DFT results

HSE06 + SOC gives holes in langasite-type STGS a thermopower at 300 K for a doping level of 1e+18 cm⁻³ of 740 uV/K, a thermopower at 300 K for a doping level of 1e+19 cm⁻³ of 542 uV/K, a thermopower at 300 K for a doping level of 1e+20 cm⁻³ of 344 uV/K and a thermopower at 300 K for a doping level of 1e+21 cm⁻³ of 146 uV/K.
r2SCAN + SOC predicts that holes in Ge2SeS (space group R3m) (remark: The undoped crystal's own electrons and holes change the coefficient by 10 μV/K or more up to 10¹⁹ per cm³ at 600 K and up to 10²⁰ at 900 K, and the second set's often at heavier doping and lower temperature too. Those values, of which some even have their sign reversed, hang on the gap, and on giving electrons and holes the same relaxation time. r2SCAN usually makes a gap too narrow. HSE06 gives these bands a gap of 0.64 eV) has a thermopower at 300 K for a doping level of 1e+18 cm⁻³ of 462 uV/K, a thermopower at 300 K for a doping level of 1e+19 cm⁻³ of 268 uV/K, a thermopower at 300 K for a doping level of 1e+20 cm⁻³ of 98 uV/K and a thermopower at 300 K for a doping level of 1e+21 cm⁻³ of 20 uV/K.
HSE06 + SOC gives mobile electrons in strontium metavanadate (space group Pnma) (remark: The electrons are so heavy that they may hop rather than move in bands, which the calculation assumes) a thermopower at 300 K for a doping level of 1e+18 cm⁻³ of -832 uV/K, a thermopower at 300 K for a doping level of 1e+19 cm⁻³ of -634 uV/K, a thermopower at 300 K for a doping level of 1e+20 cm⁻³ of -436 uV/K and a thermopower at 300 K for a doping level of 1e+21 cm⁻³ of -242 uV/K.
HSE06 + SOC predicts that holes in ramsdellite-type titanium dioxide has a thermopower at 300 K for a doping level of 1e+18 cm⁻³ of 625 uV/K, a thermopower at 300 K for a doping level of 1e+19 cm⁻³ of 428 uV/K, a thermopower at 300 K for a doping level of 1e+20 cm⁻³ of 234 uV/K and a thermopower at 300 K for a doping level of 1e+21 cm⁻³ of 88 uV/K.
HSE06 + SOC predicts that mobile electrons in calcium hafnate (space group R-3c) has a thermopower at 300 K for a doping level of 1e+18 cm⁻³ of -428 uV/K, a thermopower at 300 K for a doping level of 1e+19 cm⁻³ of -236 uV/K, a thermopower at 300 K for a doping level of 1e+20 cm⁻³ of -83 uV/K and a thermopower at 300 K for a doping level of 1e+21 cm⁻³ of -42 uV/K.
HSE06 + SOC predicts that mobile electrons in V2PdO6 (space group C2/c) has a thermopower at 300 K for a doping level of 1e+18 cm⁻³ of -579 uV/K, a thermopower at 300 K for a doping level of 1e+19 cm⁻³ of -382 uV/K, a thermopower at 300 K for a doping level of 1e+20 cm⁻³ of -197 uV/K and a thermopower at 300 K for a doping level of 1e+21 cm⁻³ of -74 uV/K.
HSE06 + SOC gives mobile electrons in SnPdZr (space group F-43m) a thermopower at 300 K for a doping level of 1e+18 cm⁻³ of -528 uV/K, a thermopower at 300 K for a doping level of 1e+19 cm⁻³ of -332 uV/K, a thermopower at 300 K for a doping level of 1e+20 cm⁻³ of -148 uV/K and a thermopower at 300 K for a doping level of 1e+21 cm⁻³ of -39 uV/K.
r2SCAN + SOC predicts that holes in Ba6OSe3S2 (space group C2/m) has a thermopower at 300 K for a doping level of 1e+18 cm⁻³ of 510 uV/K, a thermopower at 300 K for a doping level of 1e+19 cm⁻³ of 319 uV/K, a thermopower at 300 K for a doping level of 1e+20 cm⁻³ of 168 uV/K and a thermopower at 300 K for a doping level of 1e+21 cm⁻³ of 86 uV/K.
r2SCAN + SOC predicts that mobile electrons in Bi3CaO6 (space group R-3) (remark: The undoped crystal's own electrons and holes change the coefficient by 10 μV/K or more up to 10²¹ per cm³ at 300 K, up to 10²¹ at 600 K and up to 10²¹ at 900 K, and the second set's often at heavier doping and lower temperature too. Those values, of which some even have their sign reversed, hang on the overlap, and on giving electrons and holes the same relaxation time. r2SCAN can close a real gap. HSE06 gives these bands no gap) has a thermopower at 300 K for a doping level of 1e+18 cm⁻³ of 10 uV/K, a thermopower at 300 K for a doping level of 1e+19 cm⁻³ of 10 uV/K, a thermopower at 300 K for a doping level of 1e+20 cm⁻³ of 10 uV/K and a thermopower at 300 K for a doping level of 1e+21 cm⁻³ of 14 uV/K.
HSE06 + SOC predicts that holes in Ga3In2As3S3 (space group Pmm2) has a thermopower at 300 K for a doping level of 1e+18 cm⁻³ of 432 uV/K, a thermopower at 300 K for a doping level of 1e+19 cm⁻³ of 233 uV/K, a thermopower at 300 K for a doping level of 1e+20 cm⁻³ of 49 uV/K and a thermopower at 300 K for a doping level of 1e+21 cm⁻³ of 49 uV/K.
HSE06 + SOC gives holes in In2ZnSe2S2 (space group P1) a thermopower at 300 K for a doping level of 1e+18 cm⁻³ of 462 uV/K, a thermopower at 300 K for a doping level of 1e+19 cm⁻³ of 271 uV/K, a thermopower at 300 K for a doping level of 1e+20 cm⁻³ of 122 uV/K and a thermopower at 300 K for a doping level of 1e+21 cm⁻³ of 54 uV/K.
HSE06 + SOC predicts that holes in Ag5(PO4)Te (space group P4/nmm) has a thermopower at 300 K for a doping level of 1e+18 cm⁻³ of 547 uV/K, a thermopower at 300 K for a doping level of 1e+19 cm⁻³ of 350 uV/K, a thermopower at 300 K for a doping level of 1e+20 cm⁻³ of 168 uV/K and a thermopower at 300 K for a doping level of 1e+21 cm⁻³ of 67 uV/K.
HSE06 + SOC predicts that electrons in AgNb3O8 (space group Ibam) has a thermopower at 300 K for a doping level of 1e+18 cm⁻³ of -611 uV/K, a thermopower at 300 K for a doping level of 1e+19 cm⁻³ of -413 uV/K, a thermopower at 300 K for a doping level of 1e+20 cm⁻³ of -218 uV/K and a thermopower at 300 K for a doping level of 1e+21 cm⁻³ of -61 uV/K.
r2SCAN + SOC predicts that mobile electrons in chalcopyrite zinc germanium nitride has a thermopower at 300 K for a doping level of 1e+18 cm⁻³ of -282 uV/K, a thermopower at 300 K for a doping level of 1e+19 cm⁻³ of -113 uV/K and a thermopower at 300 K for a doping level of 1e+20 cm⁻³ of -30 uV/K.
HSE06 + SOC gives holes in silver hexafluorotitanate (space group P-31m) (remark: The holes are so heavy that they may hop rather than move in bands, which the calculation assumes) a thermopower at 300 K for a doping level of 1e+18 cm⁻³ of 859 uV/K, a thermopower at 300 K for a doping level of 1e+19 cm⁻³ of 660 uV/K, a thermopower at 300 K for a doping level of 1e+20 cm⁻³ of 462 uV/K and a thermopower at 300 K for a doping level of 1e+21 cm⁻³ of 263 uV/K.
r2SCAN + SOC predicts that mobile electrons in trigonal V2ErK3O8 has a thermopower at 300 K for a doping level of 1e+18 cm⁻³ of -605 uV/K, a thermopower at 300 K for a doping level of 1e+19 cm⁻³ of -408 uV/K, a thermopower at 300 K for a doping level of 1e+20 cm⁻³ of -225 uV/K and a thermopower at 300 K for a doping level of 1e+21 cm⁻³ of -85 uV/K.
r2SCAN + SOC predicts that mobile electrons in simmonsite (AlLiNa2F6) has a thermopower at 300 K for a doping level of 1e+18 cm⁻³ of -426 uV/K, a thermopower at 300 K for a doping level of 1e+19 cm⁻³ of -233 uV/K and a thermopower at 300 K for a doping level of 1e+20 cm⁻³ of -80 uV/K.
r2SCAN + SOC predicts that holes in SnAlAgTe4 (space group I-4) (remark: The undoped crystal's own electrons and holes change the coefficient by 10 μV/K or more up to 10¹⁹ per cm³ at 900 K, and the second set's often at heavier doping and lower temperature too. Those values hang on the gap, and on giving electrons and holes the same relaxation time. r2SCAN usually makes a gap too narrow. HSE06 gives these bands a gap of 0.96 eV) has a thermopower at 300 K for a doping level of 1e+18 cm⁻³ of 335 uV/K, a thermopower at 300 K for a doping level of 1e+19 cm⁻³ of 166 uV/K, a thermopower at 300 K for a doping level of 1e+20 cm⁻³ of 91 uV/K and a thermopower at 300 K for a doping level of 1e+21 cm⁻³ of 52 uV/K.
HSE06 + SOC gives holes in thorium nitride chloride (space group P4/nmm) a thermopower at 300 K for a doping level of 1e+18 cm⁻³ of 699 uV/K, a thermopower at 300 K for a doping level of 1e+19 cm⁻³ of 501 uV/K, a thermopower at 300 K for a doping level of 1e+20 cm⁻³ of 303 uV/K and a thermopower at 300 K for a doping level of 1e+21 cm⁻³ of 113 uV/K.
HSE06 + SOC gives holes in ZnSr2Ge2OS6 (space group P-42_1m) a thermopower at 300 K for a doping level of 1e+18 cm⁻³ of 691 uV/K, a thermopower at 300 K for a doping level of 1e+19 cm⁻³ of 493 uV/K, a thermopower at 300 K for a doping level of 1e+20 cm⁻³ of 296 uV/K and a thermopower at 300 K for a doping level of 1e+21 cm⁻³ of 116 uV/K.
r2SCAN + SOC gives electrons in LiLa4CuO8 (space group Cmmm) (remark: The undoped crystal's own electrons and holes change the coefficient by 10 μV/K or more up to 10¹⁸ per cm³ at 900 K, and the second set's often at heavier doping and lower temperature too. Those values hang on the gap, and on giving electrons and holes the same relaxation time. r2SCAN usually makes a gap too narrow. HSE06 gives these bands a gap of 2.64 eV) a thermopower at 300 K for a doping level of 1e+18 cm⁻³ of -671 uV/K, a thermopower at 300 K for a doping level of 1e+19 cm⁻³ of -473 uV/K, a thermopower at 300 K for a doping level of 1e+20 cm⁻³ of -275 uV/K and a thermopower at 300 K for a doping level of 1e+21 cm⁻³ of -85 uV/K.
HSE06 + SOC predicts that holes in SnCuBiS4 (space group Imma) has a thermopower at 300 K for a doping level of 1e+18 cm⁻³ of 599 uV/K, a thermopower at 300 K for a doping level of 1e+19 cm⁻³ of 421 uV/K, a thermopower at 300 K for a doping level of 1e+20 cm⁻³ of 231 uV/K and a thermopower at 300 K for a doping level of 1e+21 cm⁻³ of 72 uV/K.
HSE predicts that holes in Tb2SnS5 (space group Pbam) has a thermopower at 300 K for a doping level of 1e+18 cm⁻³ of 542 uV/K, a thermopower at 300 K for a doping level of 1e+19 cm⁻³ of 346 uV/K, a thermopower at 300 K for a doping level of 1e+20 cm⁻³ of 166 uV/K and a thermopower at 300 K for a doping level of 1e+21 cm⁻³ of 66 uV/K.
HSE06 + SOC predicts that holes in SrBa2TeO6 (space group R-3) has a thermopower at 300 K for a doping level of 1e+18 cm⁻³ of 776 uV/K, a thermopower at 300 K for a doping level of 1e+19 cm⁻³ of 578 uV/K, a thermopower at 300 K for a doping level of 1e+20 cm⁻³ of 381 uV/K and a thermopower at 300 K for a doping level of 1e+21 cm⁻³ of 190 uV/K.